formula  system  method  remark  E_act (adsorbed reactants → TS) [eV]  transition-state energy relative to the separated reactants [eV]  reverse barrier from the adsorbed products [eV]
α-cristobalite SiO2(101) surface with 4.9 single silanol groups/nm²  reaction Al-O-H* + InMe3 → Al-O-InMe2* + CH4 (next cycle's ligand exchange; following O-H* + AlMe3 → O-AlMe2* + CH4 and then O-AlMe2* + H2O → O-AlMe(OH)* + CH4 and then O-AlMe(OH)* + H2O → O-Al(OH)2* + CH4; the grafted Al is bonded to one O and one OH of the surface), A_cell = 1.63 nm²  HSE06-D3(BJ)//r2SCAN+rVV10  r2SCAN+rVV10 missed its lab check on barriers; the reference surface relaxed to a lower form; the starting fragment isn't quite the equation's  0.47  -0.66  1.54